DFT results

am-HfO<sub>2</sub> with a surface F concentration of 6.7 at./nm², surface Hf atom (bonded to 6 O and F; 3.5 Å below the surface's top heavy atom; one of 2 alike); r²SCAN ΔSCF on r²SCAN+rVV10 geometries (remark: its lab check passed, but had no case like this; one small patch, and a learned potential made the glass; the surface is metastable, as it has a lower form; less sure for a transition metal in a compound); binding energy offset of the hafnium 4f7/2 photoemission peak from the substrate's own peak 0.46 eV; Hf 4f7/2 initial-state shift vs. the substrate line 0.36 eV; core-hole screening contribution to the Hf 4f7/2 BE shift relative to the substrate signal 0.10 eV